## H adatom on a freestanding 1T-phase HfSe₂ monolayer
rev-vdW-DF2 results
remark: depends on the cell's size; the same atoms are lower as another defect; one charge is never the lowest in HSE06 (negative U); such values missed their lab check
trap level Et − Ev (0/-): 0.65 eV
trap depth Ec − Et (0/-): -0.08 eV
defect level ε(0/-1) with respect to the vacuum level: -5.05 eV

## c-silicon, Hfᵢ defect, lowest-energy structure taken separately for each charge
DD-r²SCAN results
remark: the spin is unsure
trap level Et − Ev (2+/+): 0.28 eV
rate of change with pressure of ET − EV for the (+2/+1) level: -14 meV/GPa
shift per unit pressure of the (+2/+1) trap depth measured from the conduction band edge, EC − ET: -3 meV/GPa
experimental value: Si (Fd-3m): defect level above the valence band 0.32 eV (for Hf, double donor, interstitial, activation energy)

## In4AsP3 in P-43m, interstitial H, an ordered alloy
r²SCAN+rVV10 with HSE06 band edges results
remark: a charge may not be stable; a lower state may be missing
trap level Et − Ev (+/-): 1.04 eV
trap depth Ec − Et (+/-): 0.11 eV

## monoclinic IGZO in P2/m, #10, Al_Ga-N_O complex, no cation disorder, lowest-energy defect geometry at each charge
DD-r²SCAN results
remark: the pair may not be bound; its two charges lie on unlike sites or axes; not checked against measurements
trap level Et − Ev (0/-): 2.98 eV
rate of change with pressure of ET − EV for the (0/-1) level: -5 meV/GPa
shift per unit pressure of the (0/-1) trap depth measured from the conduction band edge, EC − ET: 28 meV/GPa

## HfZrO4 in P-1, Si on O's site, an ordered alloy, on the 2i site with 1 Hf + 2 Zr + 1 O neighbours at a mean 2.20 Å
DD-RSH-CAM results
trap level Et − Ev (4+/2+): 4.07 eV
trap depth Ec − Et (4+/2+): 2.45 eV
trap level Et − Ev (2+/0): 5.08 eV
trap depth Ec − Et (2+/0): 1.43 eV
trap level Et − Ev (0/2-): 5.40 eV
trap depth Ec − Et (0/2-): 1.11 eV

## Re on Mo's site beside O on S's site in free-standing monolayer 2H-MoS2
r²SCAN+rVV10 with spin–orbit coupling results
remark: such values missed their lab check
trap level Et − Ev (+/0): 1.15 eV
trap depth Ec − Et (+/0): 0.57 eV
defect level ε(+1/0) with respect to the vacuum level: -4.97 eV

## zinc-blende ZnS in F4̄3m, #216, Ge_Zn defect, lowest-energy structure taken separately for each charge
DFT (r2SCAN) results
remark: not checked against measurements
trap level Et − Ev (+/0): 1.20 eV
rate of change with pressure of ET − EV for the (+1/0) level: 22 meV/GPa
shift per unit pressure of the (+1/0) trap depth measured from the conduction band edge, EC − ET: 36 meV/GPa

## zinc-blende Si₀.₅Ge₀.₅, Sb_Si-V_Ge complex, ordered compound, not a random alloy, M_tot(q = 0) = 1 μB, M_tot(q = -1) = 0 μB
HISS results
remark: the same atoms are lower as another defect; may be a broken-symmetry spin state; it has rearranged away from the named sites; this method missed its lab check
trap level Et − Ev (0/-): 1.12 eV
trap depth Ec − Et (0/-): 0.24 eV

## hexagonal La2O3 in P-3m1, Co on La's site, in its lowest form at each charge
DD-r²SCAN results
remark: not checked against measurements
trap level Et − Ev (-/2-): 4.85 eV
rate of change with pressure of ET − EV for the (-1/-2) level: 41 meV/GPa
shift per unit pressure of the (-1/-2) trap depth measured from the conduction band edge, EC − ET: -38 meV/GPa

## Co on W's site in free-standing monolayer 2H-WSe2
rev-vdW-DF2 results
remark: such values missed their lab check
trap level Et − Ev (+/0): 0.25 eV
trap depth Ec − Et (+/0): 1.34 eV
defect level ε(+1/0) with respect to the vacuum level: -5.06 eV
trap level Et − Ev (0/-): 1.26 eV
trap depth Ec − Et (0/-): 0.34 eV
defect level ε(0/-1) with respect to the vacuum level: -4.05 eV

## sulfur substituting for germanium in a free-standing black-phosphorus-like puckered GeS monolayer
rev-vdW-DF2 results
remark: the same atoms are lower as another defect; such values missed their lab check
trap level Et − Ev (+/0): -0.23 eV
trap depth Ec − Et (+/0): 1.88 eV
defect level ε(+1/0) with respect to the vacuum level: -5.38 eV

## CuAu-ordered Ga₀.₅Al₀.₅As in P4̄m2, #115, Mo_Ga defect, ordered alloy
DD-RSH-CAM results
remark: less sure for a partly filled d or f shell
trap level Et − Ev (+/0): 1.00 eV
trap depth Ec − Et (+/0): 1.04 eV
trap level Et − Ev (0/-): 1.54 eV
trap depth Ec − Et (0/-): 0.49 eV